* SrPd<sub>3</sub>Si [#74]: r2SCAN partial DOS of Sr 4d states at E<sub>F</sub> per eV and Sr atom 0.21, partial DOS of Pd 4d states at E<sub>F</sub> per eV and Pd atom 0.22, partial DOS of Si 3p states at E<sub>F</sub> per eV and Si atom 0.66
* Hf<sub>2</sub>TaVGe<sub>2</sub> [#71]: r2SCAN partial DOS of Hf 5d states at E<sub>F</sub> per eV and Hf atom 0.45, partial DOS of Ta 5d states at E<sub>F</sub> per eV and Ta atom 0.44, partial DOS of V 3d states at E<sub>F</sub> per eV and V atom 0.85, partial DOS of Ge 4s states at E<sub>F</sub> per eV and Ge atom 0.003, partial DOS of Ge 4p states at E<sub>F</sub> per eV and Ge atom 0.081